DFT results

Calculations on a neutral iodine monovacancy (V_I) in trigonal TlMnSbI6 (P312, no. 149) (27 atoms per supercell) with r2SCAN (remark: doubtful: the moment doesn't fit the electron count, so bands are partly filled on this k-mesh) yield a total spin moment per cell of 15 μB and a highest spin magnetic moment among all atomic sites of 4.637 μB.

Calculations on germanium substituting for tellurium (Ge_Te) in wurtzite MgTe (1-in-18 replacement) with PBE0 yield a total spin moment per cell of 2 μB and a highest spin magnetic moment among all atomic sites of 0.557 μB.